First-principles data

formula; space group; system; functional; remark; result
Al6MnSi2; No. 189; -; PBEsol+DMFT; -; theoretical band gap 0.00 eV
Br6CsKU; No. 216; +1.5% biaxial strain in the (111) plane; SevenNet-l3i5 (machine-learned potential); -; volume 41.2 Å³ per atom
As3Co2Sr2; No. 12; -; GGA-PBE; -; largest spin moment on one atom 0.060 μB
HI3; P21/m; -; rev-vdW-DF2; -; "onset of strong absorption (10 per μm) 1.677 eV; reflectance at 589 nm 30.23 %; refractive index at 589 nm 2.869; extinction coefficient at 589 nm 1.216; refractive index at 193 nm 2.198; extinction coefficient at 193 nm 0.680"
GeBi2Se2Te2; R-3m; at 2 GPa; MS-B86bl; -; density of states within about 0.2 eV of the Fermi level 0.420 states/eV per atom
AlFeSi2; No. 63; -; revTPSS; doubtful: it includes the strain energy of another functional's geometry; energy of formation -0.40 eV per atom
HfSi6C7; Imm2; -; AM05; doubtful: it includes the strain energy of another functional's geometry; energy of formation -0.14 eV per atom
body-centered cubic Nb; -; +1.6% biaxial strain in the (110) plane; HISS+SOC; -; "density of states within about 0.2 eV of the Fermi level 1.231 states/eV per atom; mean Fermi velocity 6.528 10⁵ m/s; energy relative to the unstrained cell 4.044 meV/atom; mean in-plane stress, positive in tension 0.294 GPa"
Br4K2Mn; No. 139; -; r2SCAN+rVV10; not the ground state; volume 32.0 Å³ per atom
AuErZn4; No. 216; -; GGA-PBEsol; -; "density 10.53 g/cm³; mean distance to the nearest neighbour 2.736 Å; lattice constant a 7.335 Å; mean distance from the Zn site to its 6 nearest neighbours 2.593 Å"
BeCd6Te7; No. 146; on the lattice of BeHg6Te7; PET-OMAD-S (machine-learned potential); -; bulk modulus 41 GPa
CO2 phase III; -; +2.25% biaxial strain in the (010) plane; PET-MAD-S 1.6+D3(BJ) (machine-learned potential); -; "energy relative to the unstrained cell 0.692 meV/atom; mean in-plane stress, positive in tension 0.322 GPa"
Mg2AgGaSeO3; Cm; -; r2SCAN meta-GGA; -; mean distance from the O site to its 4 nearest neighbours 2.085 Å
BiCo3O8; No. 166; at 20 GPa; r2SCAN meta-GGA; -; net moment 0.17 μB per atom
Ga2AsTe; P63/mmc; -; HSE12; -; volume 21.6 Å³ per atom
C16H20S2; No. 2; at 4 GPa; CHGNet 0.3.0+D3(BJ) (machine-learned potential); -; lowest optical phonon at the zone centre (negative if imaginary) -91.97 cm⁻¹